Calculated properties

Within PBEsol on HSE06 geometries, a hydrogen–silicon defect pair (Hᵢ–Si_Y) in cubic O₃Y₂ (charge +1, spin 1/2, on the Y site with 6 O at a mean 2.28 Å, about C1 symmetry, nucleus: O with 1 H at 1.00 Å and 3 Y at 2.26 to 2.37 Å, 3.1 Å from the atom with the most spin) (remark: this charge is never the stable one) is found to have a ¹⁷O Fermi contact term of -65.7 MHz, a ¹⁷O anisotropic HFCC A_aniso (A∥ = A_iso + 2A_aniso) of -14.0 MHz, a CQ(¹⁷O) of -6.21 MHz and a local spin population from Voronoi analysis of 0.082 electrons.
C on O's site next to Si on Zr's site in monoclinic ZrO2 in P21/c (charge -1, spin 1/2, on the O site with 4 Zr at a mean 2.21 Å, about C1 symmetry, nucleus: O with 3 Zr at 2.07 to 2.13 Å, 2.58 Å from the atom with the most spin) was studied in r²SCAN on HSE06 geometries (remark: this charge is never the stable one; in a test radical the isotropic part was over 25% off the all-electron value), where its ¹⁷O Fermi contact term equals -30.5 MHz and its ¹⁷O anisotropic HFCC A_aniso (A∥ = A_iso + 2A_aniso) equals -11.8 MHz.
A tantalum–strontium defect pair (Ta_Hf–Sr_Hf) in ordered Hf₀.₅Zr₀.₅O₂ in Pc (polar orthorhombic phase, Hf and Zr in alternate (001) planes, charge -2, spin 1/2, about C1 symmetry, nucleus: O with 1 Ta at 2.13 Å, 2 Zr at 2.17 to 2.20 Å and 1 Hf at 2.24 Å, 2.13 Å from the atom with the most spin) was studied in HSE06, where its ¹⁷O Fermi contact term equals 0.99 MHz, its ¹⁷O anisotropic HFCC A_aniso (A∥ = A_iso + 2A_aniso) equals -3.81 MHz, its CQ(¹⁷O) equals 0.91 MHz, its quadrupole asymmetry parameter equals 0.54, its local spin population from Voronoi analysis equals 0.041 electrons and its integrated p spin density inside the atomic PAW sphere equals 0.008 electrons.
Within r²SCAN on HSE06 geometries, a scandium–nitrogen defect pair (Sc_Hf–N_O) in m-HfO₂ (charge -1, spin 1/2, on the O site with 4 Hf at a mean 2.20 Å, about C1 symmetry, nucleus: O with 3 Hf at 2.04 to 2.16 Å, 2.78 Å from the atom with the most spin) (remark: this charge is never the stable one; in a test radical the isotropic part was over 25% off the all-electron value) is found to have a ¹⁷O Fermi contact term of -10.5 MHz and a ¹⁷O anisotropic HFCC A_aniso (A∥ = A_iso + 2A_aniso) of -6.23 MHz.